| compound | symmetry | case | method | remark | μ$_h$ in the photovoltaic cell [cm² V⁻¹ s⁻¹] |
|---|---|---|---|---|---|
| CuZn2InSe4 | I-42m | light: 638, lifetime: 1, gap: HSE06, bands: semilocal, hole mobility: 5.7 | a device simulation on DFT inputs | with an input set by hand | 5.7 |